PBEsol gives ordered Ta$_{0.625}$Nb$_{0.375}$W (Cmm2) a bulk modulus of 259 GPa. r2SCAN gives an Au-for-Cu substitution (7-fold site) in SrHfCu$_4$Al$_2$ (P$\bar{6}$m2) (1 out of 16) an a of 4.273 Å, a unit cell dimension c of 9.029 Å, an avg. dopant–NN distance (7 neighbors) of 2.780 Å and a volume change per atom of 0.925 %. r2SCAN predicts that Se substituting for Zn in stannite Cu2ZnGeS4 (I-42m) (1 in 4) has a calculated largest energy gap near the Fermi level of 0.807 eV and a calculated HOMO-LUMO energy gap ΔE$_{HL}$ of 0.807 eV. In experiments on undoped Cu2ZnGeS4 (stannite, I-42m), the band gap is 2.25 eV (300 K, direct). HSE06 predicts that the (001) surface of Nb$_6$Mo$_5$Mn (Immm) (film 20.2 angstroms in thickness) (remark: doubtful: it includes the strain energy of another functional's geometry) has a surface energy per unit area of 2.88 J/m2. PBEsol gives the (100) surface of Pb$_2$SnS$_3$ (Immm) (film 6.2 angstroms in thickness) a surface energy per unit area of 0.58 J/m2. r2SCAN+SOC gives SrAuAs (P-6m2) (remark: doubtful: it includes the strain energy of another functional's geometry) a formation energy from the elements of -1.07 eV/atom. PBEsol gives a (001) film of YS (about 11 Å thick, with Mn for the outermost Y) an avg. NN distance r$_{NN}$ of 2.508 Å, a distance between the outermost atomic planes of 8.223 Å and a nearest-neighbour separation between a substitutional atom and the host film of 2.404 Å. r2SCAN predicts that Sc$_2$SnO$_2$ (I4/mmm) has an average DOS within approximately ±0.2 eV of the Fermi level of 0.182 states/eV per atom, a G$_H$ of 31.53 GPa, a VRH Young's modulus of 83.59 GPa, a C11 of 159.1 GPa, a C12 of 82.01 GPa and a C13 of 31.89 GPa. r2SCAN gives a neutral Ni vacancy in MoNiB2 (Pnma) (32-atom cell) an average outward relaxation of the first-neighbor shell around the defect of -0.051 Å and a largest displacement of a host atom of 0.107 Å. B1WC predicts that a Cd-for-Al substitution in AgAuAl$_2$O$_4$ (P$\bar{6}$m2) (1 out of 8) (remark: doubtful) has a total magnetic moment per cell of 0.333 μB and a largest atomic spin magnetic moment of 0.061 μB. r2SCAN+D4 gives a neutral Al monovacancy in Al$_2$SSe$_2$ (I4$_1$md) (30-atom simulation cell, with respect to the elemental phases) a formation enthalpy of 4.06 eV. PBEsol predicts that ordered K0.5Rb1.5CuAuCl2Br4 (P-4m2) has an average volume per atom of 28.8 Å3/atom. PBEsol predicts that neutral Ta on the Ti site in ordered TiTa$_{2.5}$Nb$_{0.5}$ (I4/mmm) (32-atom simulation cell) has an average DOS within approximately ±0.4 eV of the Fermi level of 1.453 states/eV per atom. EAM (force field) predicts that PdCuAu$_3$ (Cm) has a polycrystalline shear wave velocity of 1.487 km/s and a Debye temperature from elastic constants of 200.7 K. vdW-DF-C09 predicts that NaLiMnI$_4$ (I$\bar{4}$) has a net magnetic moment μ of 0.71 μB/atom. HSE06 predicts that a Zr-for-Ti substitution in BaTiO$_3$ (Amm2) (25% Zr doping) (remark: doubtful: the cells may differ in a second way, such as a distortion that only some of them made, so their differences needn't come from the stated change) has an a of 4.060 Å, a length of lattice vector b of 5.735 Å and a unit cell dimension c of 5.749 Å.